First-principles data

[r2SCAN+rVV10] α-cristobalite SiO2(101) with 4.9 single silanols per nm², C atom (in C2H6InO3; bonded to 3 H and In) of the adsorbed product of the step O-InMe2* + O3 → O-InMe(CH2-OOOH)* (earlier: InMe3 binds at O-H and loses Me as CH4), coverage 0.61 per nm² (remark: the product may have lower forms): internuclear distance of the carbon-hydrogen bond = 1.09 Å, internuclear distance of the carbon-indium bond = 2.13 Å, vertical position with respect to the top non-H surface atom prior to adsorption = 1.7 Å
[r2SCAN+rVV10] Ru(0001)-(2×2) with 0.25 ML of O in hcp sites, C atom (in C2H5; bonded to 2 H and C, and to Ru of the surface) of reacted GaEt3 (split into C4H10Ga (on Ru) and C2H5 (on Ru)), coverage 0.99 per nm² (remark: other products may be lower): internuclear distance of the carbon-hydrogen bond = 1.10 Å, bond length d(C-C) = 1.52 Å, carbon–ruthenium bond distance to the surface = 2.16 Å, vertical position with respect to the top non-H surface atom prior to adsorption = 1.0 Å